r²SCAN gives monoclinic FrTl$_2$In (No. 11) a mean atoms-in-molecules (AIM) charge on Fr of 0.65 e, a mean atoms-in-molecules (AIM) charge on Tl of -0.28 e and a mean atoms-in-molecules (AIM) charge on In of -0.08 e.
r²SCAN predicts that tetragonal RhPd$_2$Cu$_5$ (No. 139) has a mean atoms-in-molecules (AIM) charge on Rh of -0.31 e, a mean atoms-in-molecules (AIM) charge on Pd of -0.28 e and a mean atoms-in-molecules (AIM) charge on Cu of 0.17 e.
r²SCAN+U predicts that rhombohedral Ca$_2$MnPuO$_6$ (No. 148) has a mean atoms-in-molecules (AIM) charge on Ca of 1.60 e, a mean atoms-in-molecules (AIM) charge on Mn of 2.01 e, a mean atoms-in-molecules (AIM) charge on Pu of 2.38 e and a mean atoms-in-molecules (AIM) charge on O of -1.26 e.
r²SCAN predicts that tetragonal Y$_5$Mg$_4$Hf (No. 123) has a mean atoms-in-molecules (AIM) charge on Y of 0.99 e, a mean atoms-in-molecules (AIM) charge on Mg of -0.86 e and a mean atoms-in-molecules (AIM) charge on Hf of -1.50 e.
r²SCAN gives tetragonal TaNiGe (No. 129) a mean atoms-in-molecules (AIM) charge on Ta of 1.04 e, a mean atoms-in-molecules (AIM) charge on Ni of -0.23 e and a mean atoms-in-molecules (AIM) charge on Ge of -0.81 e.
r²SCAN predicts that monoclinic La$_3$Ir$_2$Ga$_3$ (No. 12) has a mean atoms-in-molecules (AIM) charge on La of 1.40 e, a mean atoms-in-molecules (AIM) charge on Ir of -1.39 e and a mean atoms-in-molecules (AIM) charge on Ga of -0.47 e.
r²SCAN gives trigonal HfMo$_3$Mn$_8$ (No. 156) a mean atoms-in-molecules (AIM) charge on Hf of 1.38 e, a mean atoms-in-molecules (AIM) charge on Mo of -0.02 e and a mean atoms-in-molecules (AIM) charge on Mn of -0.16 e.
r²SCAN gives hexagonal Zr$_2$Mn$_3$Si (No. 194) a mean atoms-in-molecules (AIM) charge on Zr of 1.21 e, a mean atoms-in-molecules (AIM) charge on Mn of -0.38 e and a mean atoms-in-molecules (AIM) charge on Si of -1.28 e.
r²SCAN gives cubic RhCuZnGa (No. 216) a mean atoms-in-molecules (AIM) charge on Rh of -0.82 e, a mean atoms-in-molecules (AIM) charge on Cu of 0.01 e, a mean atoms-in-molecules (AIM) charge on Zn of 0.38 e and a mean atoms-in-molecules (AIM) charge on Ga of 0.42 e.
r²SCAN predicts that orthorhombic RbCa$_2$IO$_6$ (No. 58) has a mean atoms-in-molecules (AIM) charge on Rb of 0.85 e, a mean atoms-in-molecules (AIM) charge on Ca of 1.63 e, a mean atoms-in-molecules (AIM) charge on I of 3.64 e and a mean atoms-in-molecules (AIM) charge on O of -1.29 e.
r²SCAN+U gives orthorhombic Li$_3$FeSiO$_5$ (No. 33) a mean atoms-in-molecules (AIM) charge on Li of 0.90 e, a mean atoms-in-molecules (AIM) charge on Fe of 1.82 e, a mean atoms-in-molecules (AIM) charge on Si of 3.30 e and a mean atoms-in-molecules (AIM) charge on O of -1.56 e.
r²SCAN gives orthorhombic YNi$_2$In$_5$ (No. 71) a mean atoms-in-molecules (AIM) charge on Y of 1.69 e, a mean atoms-in-molecules (AIM) charge on Ni of -0.75 e and a mean atoms-in-molecules (AIM) charge on In of -0.04 e.